Simulation summary

half-Heusler TiIrSn by DFT (r2SCAN) => atomic volume 20 Å³ per atom